{"formula": "CoSi film grown by thermal ALD from sequential Co(CH₂CHCH₂)(CO)₃ and Si₃H₈ exposures, in that order, on Co/Si-terminated CoSi(100)", "case": "doses: 10 Pa for 2 s then 100 Pa for 10 s, with 5 s purges", "xc": "a mean-field microkinetic model on RPBE//rev-vdW-DF2 (worse than guessing on published processes)", "remark": "this model missed its lab check; growth from the precursor alone may be false; the model has no sink for the precursor's carbon, so any that stays limits growth; unlimited, CVD-like growth from an endless supply of gas, off the film's composition", "net Co growth per cycle (300 °C) [atoms/nm²]": 0.31, "net Si growth per cycle (300 °C) [atoms/nm²]": 0.61}
{"formula": "AB-type thermal ALD process for CoSi₂ (A = Co(Me-amd)2, B = Si₂H₆) on CoSi₂(111) with Si termination", "case": "doses: 10 Pa for 2 s then 100 Pa for 10 s, with 5 s purges, Me-amd: N,N'-dimethylacetamidinate", "xc": "a mean-field microkinetic model on RPBE//rev-vdW-DF2 (worse than guessing on published processes)", "remark": "this model missed its lab check; growth from the precursor alone may be false; the precursor already loosens a ligand as it lands; the model has no sink for the precursor's carbon, so any that stays limits growth; self-limited growth, off the film's composition, with solid C favoured", "net Co growth per cycle (200 °C) [atoms/nm²]": 1.6, "net Si growth per cycle (200 °C) [atoms/nm²]": 1.6}